Calculated properties

Calculations on C14H18O6 (P-1, no. 2) with r²SCAN+rVV10 yield a distance to the next valence band of 1.47 eV.
Calculations on Ca3Ce2HfN6 (C2/m) with r2SCAN meta-GGA yield a distance to the next valence band of 0.08 eV.
With r²SCAN+rVV10, we obtain for Ba4GeAs4 (P42/nmc, no. 137) a distance to the next valence band of 0.00 eV.
Calculations on CsNa2NbO4 (I-42m, no. 121) with r2SCAN meta-GGA yield a distance to the next valence band of 0.00 eV.
Calculations on Na2TlScBr6 (R3) with r²SCAN+rVV10 yield a distance to the next valence band of 0.55 eV.
With r²SCAN+rVV10, we obtain for C12H13NO3S (P21, no. 4) a distance to the next valence band of 0.00 eV.
Calculations on Ta2O3(SeO4)2 (R-3m, no. 166) with r²SCAN+rVV10 yield a distance to the next valence band of 0.00 eV.
Calculations on Ba3Ga2TiO8 (P-3m1, no. 164) with r2SCAN meta-GGA yield a distance to the next valence band of 0.00 eV.
Calculations on antimony thiophosphate (SbPS4) (P-1, no. 2) with r²SCAN+rVV10 yield a distance to the next valence band of 0.01 eV.
Calculations on CsSnPS4 (Pnma, no. 62) with r²SCAN+rVV10 yield a distance to the next valence band of 0.00 eV.
Calculations on C8H20Cl2N2O3Pt (P-1, no. 2) with r²SCAN+rVV10 yield a distance to the next valence band of 0.00 eV.
With r²SCAN+rVV10, we obtain for Cs6AuCl5 (C2/m, no. 12) a distance to the next valence band of 0.86 eV.
With r2SCAN meta-GGA, we obtain for Pb2V2O7 (P21/c) a distance to the next valence band of 0.00 eV.
Calculations on AcSeCl (Pnma, no. 62) with r²SCAN+rVV10 yield a distance to the next valence band of 0.09 eV.
With r2SCAN meta-GGA, we obtain for Bi2O2(SO4) (C2/c, no. 15) a distance to the next valence band of 0.27 eV.
With r²SCAN+rVV10, we obtain for RbGaZrBr6 (P-31c, no. 163) a distance to the next valence band of 0.00 eV.
Calculations on Ba3Mo2O6N2 (R-3m, no. 166) with r2SCAN meta-GGA yield a distance to the next valence band of 0.00 eV.
With r²SCAN+rVV10, we obtain for TiICl3 (P21/m, no. 11) a distance to the next valence band of 0.55 eV.
Calculations on C15H17N3O3 (P-1, no. 2) with r²SCAN+rVV10 yield a distance to the next valence band of 0.07 eV.
With r2SCAN meta-GGA, we obtain for K2Zr(AsO4)2 (P-3) a distance to the next valence band of 0.00 eV.
With r²SCAN+rVV10, we obtain for TlTmIn2Cl6 (R-3, no. 148) a distance to the next valence band of 0.16 eV.
With r2SCAN meta-GGA, we obtain for RbLi2P (Pmmn) a distance to the next valence band of 0.26 eV.
Calculations on InGaAl2O6 (C2/c, no. 15) with r2SCAN meta-GGA yield a distance to the next valence band of 0.40 eV.
Calculations on NaTlPb2Br6 (R3) with r²SCAN+rVV10 yield a distance to the next valence band of 0.37 eV.